Calculations on Bi2Te2Se (R-3m) (temperature: 600, bands: hse06, carriers: electrons, doping: 19) with r2SCAN's bands fitted to HSE06's (without spin-orbit coupling) yield an input band gap at the HSE06 level of 0.38 eV. Calculations on ZnHg2S3 (Cmc2_1) (temperature: 300, bands: hse06, carriers: electrons, doping: 18) with r2SCAN's bands fitted to HSE06's (without spin-orbit coupling) yield an input band gap at the HSE06 level of 1.26 eV. With r2SCAN's bands fitted to HSE06's (without spin-orbit coupling), we obtain for Mo2Ra3O9 (R-3c) (temperature: 900, bands: hse06, carriers: electrons, doping: 19) an input band gap at the HSE06 level of 4.20 eV.